Formula	Symmetry	System	Theory	Result
trigonal GaAl2	P-3m1	+1.2% equibiaxial strain in (0001)	PET-OMat-S (machine-learned potential)	energy relative to the unstrained cell 0.979 meV/atom; mean in-plane stress, positive in tension 0.846 GPa
FeCoPt2B4	Pm	+0.8% biaxial strain in the (100) plane	LDA	energy relative to the unstrained cell 1.294 meV/atom; mean in-plane stress, positive in tension 2.689 GPa
trigonal Sn2GeSeTe2	P-3m1	+2.4% shear, axes [0001] and [1-100]	optB88-vdW	energy relative to the unstrained cell 2.426 meV/atom; shear stress 1.067 GPa
orthorhombic SnSi3Ge4	Amm2	-1.2% equibiaxial strain in (010)	PBE	energy relative to the unstrained cell 3.201 meV/atom; mean in-plane stress, positive in tension -1.764 GPa
rhombohedral TaNb3Co8	R3m	+1% equibiaxial strain in (0001)	PET-OMat-S (machine-learned potential)	energy relative to the unstrained cell 3.122 meV/atom; mean in-plane stress, positive in tension 3.889 GPa
RbCuMnS2	I-4m2	+1% biaxial strain in the (100) plane	SevenNet-l3i5 (machine-learned potential)	energy relative to the unstrained cell 0.784 meV/atom; mean in-plane stress, positive in tension 0.562 GPa
chalcopyrite LiInTe2	I-42d	+3% biaxial strain in the (001) plane	PBEsol	energy relative to the unstrained cell 4.483 meV/atom; mean in-plane stress, positive in tension 0.648 GPa
orthorhombic perovskite BaZrS3	-	-3% equibiaxial strain in (010)	PET-OMat-S (machine-learned potential)	energy relative to the unstrained cell 16.90 meV/atom; mean in-plane stress, positive in tension -3.378 GPa
GaAlO3	Cm	-2.25% biaxial strain in the (100) plane, other dimensions held	PET-OMat-S+D3(BJ) (machine-learned potential)	energy relative to the unstrained cell 14.12 meV/atom; mean in-plane stress, positive in tension -10.45 GPa
AlN	-	ε_[11-20] = -2.25%, uniaxial	PBE	energy relative to the unstrained cell 5.667 meV/atom; uniaxial stress, positive in tension -7.599 GPa
monoclinic ScAlO3	Cm	+1.5% equibiaxial strain in (100)	PET-OMat-S+D3(BJ) (machine-learned potential)	energy relative to the unstrained cell 3.207 meV/atom; mean in-plane stress, positive in tension 3.096 GPa
orthorhombic Sr2CaTi3O9	Cmmm	ε_[010] = -1%, uniaxial	rigid-ion Morse (force field)	energy relative to the unstrained cell 0.988 meV/atom; uniaxial stress, positive in tension -2.691 GPa
orthorhombic TiRu3O8	Immm	+1.6% equibiaxial strain in (001)	GFN1-xTB (tight binding)	energy relative to the unstrained cell 6.233 meV/atom; mean in-plane stress, positive in tension 5.671 GPa
MoP	P-6m2	+2% biaxial strain in the (0001) plane, other dimensions held	SevenNet-0 (machine-learned potential)	energy relative to the unstrained cell 15.38 meV/atom; mean in-plane stress, positive in tension 8.082 GPa
orthorhombic Ta2O5	Cmmm	+0.75% equibiaxial strain in (001)	PBE	energy relative to the unstrained cell 2.458 meV/atom; mean in-plane stress, positive in tension 4.009 GPa
rhombohedral Sn5Se2Te3	R-3m	ε_[0001] = +2.4%, uniaxial	PBEsol	energy relative to the unstrained cell 1.975 meV/atom; uniaxial stress, positive in tension 0.908 GPa